Computed values

According to DFT-r2SCAN, NiGeS in Pmn21 has an atomic volume of 15.1 Å3/atom. At the DFT-r2SCAN level, antifluorite Mg2Ge in Fm-3m shows an atomic volume of 21.5 Å3/atom. At the DFT-r2SCAN level, DyN₂Nb in #194 shows an atomic volume of 12.2 Å3/atom. At the DFT-r2SCAN level, Ca₃Hg₂ in #127 shows an atomic volume of 30.2 Å3/atom. According to r²SCAN+rVV10, CaS₄SiSn in #62 has an atomic volume of 25.0 Å3/atom. According to optB86b-vdW, In₂Mg₂S₅ in #164 has an atomic volume of 22.4 Å3/atom. At the r²SCAN+U level, GeMnNi₂O₆ in #146 shows an atomic volume of 9.6 Å3/atom. According to optB86b-vdW, AuPtTe₃ in #160 (no spin) has an atomic volume of 26.6 Å3/atom.